## the gas-phase dissociative ionization e⁻ + SiHFI → SiFI + H⁺ + 2 e⁻
CCSD(T)//ωB97X-D3(BJ) results
remark: not checked against measurements
thermochemical threshold energy at 0 K: 15.54 eV

## gas-phase reaction e + InBr2 → InBr + Br⁺ + 2e
r2SCAN-D4//ωB97X-D3(BJ) results
remark: not checked against measurements
thermochemical threshold energy at 0 K: 13.48 eV

## the gas-phase dissociative ionization e⁻ + CuCl(PH3) → Cu(PH3) + Cl⁺ + 2 e⁻
r2SCAN-D4//ωB97X-D3(BJ) results
remark: not checked against measurements
thermochemical threshold energy at 0 K: 18.07 eV

## gas-phase dissociative electron attachment e⁻ + InF3(SMe2) → InF3⁻ + Me2S
r2SCAN-D4//ωB97X-D3(BJ) results
remark: not checked against measurements
thermochemical threshold energy at 0 K: -1.20 eV

## gas-phase dissociative ionization e⁻ + MoCp2(NH2)2 → MoCp2(NH2) + NH2⁺ + 2 e⁻
B2GP-PLYP-D3(BJ)//ωB97X-D3(BJ) results
remark: not checked against measurements
thermochemical threshold energy at 0 K: 13.24 eV

## dissociative ionization of gas-phase PdOBr by electron impact to give PdO⁺ + Br + 2e⁻
PBE0-D3(BJ)//ωB97X-D3(BJ) results
remark: not checked against measurements
thermochemical threshold energy at 0 K: 11.49 eV

## the gas-phase dissociative ionization e⁻ + MoMeF → MoMe + F⁺ + 2 e⁻
r2SCAN-D4//ωB97X-D3(BJ) results
remark: not checked against measurements
thermochemical threshold energy at 0 K: 22.71 eV

## gas-phase dissociative electron attachment e⁻ + Hf(OiPr)2 → Hf(OiPr) + OiPr⁻
PBE0-D3(BJ)//ωB97X-D3(BJ) results
remark: not checked against measurements
thermochemical threshold energy at 0 K: 3.44 eV